First-principles data

Crystal; Symmetry; System; Functional; Result
monoclinic NaOH; P21/m, No. 11; +1.5% biaxial strain parallel to (010); PBE; electron band mass 0.48 m_e
HfSn3S3Se5; P3m1, No. 156; -; rev-vdW-DF2; enthalpy of formation -0.67 eV/atom